First-principles data

According to HSE06 on r2SCAN geometries, an O atom (bonded to 2 In, 1 Ga and 1 Zn; 2.90 Å from the defect) at an O vacancy (charge 0; the missing O was bonded to 1 In, 1 Ga and 2 Zn; nearest metals Ga at 1.5 Å, In at 1.9 Å, Zn at 2.4 Å, Zn at 2.5 Å and Zn at 3.6 Å) in low-density amorphous InGaZnO4 (5.24 g/cm³) (remark: such values missed their lab check; a learned potential made the glass) has a C_Q(¹⁷O) of -2.22 MHz.